First-principles data

formula, system, theory, remark, "log10 of the permeability in mol/(m s Pa) (dilute gas, 25 °C, median over 5 cells)"
"a-SiOₓ (x = 1.75, Si40O70 model)", one NH3 molecule, transition-state theory on PBE0-D3(BJ) on r2SCAN+rVV10 geometries, not checked against measurements; the glass is a bond-switching model; may hold only below about 10^3 Pa; uncertain by an order of magnitude or more; a real film may be far more permeable; in some cells a lower path may be missing, -25.3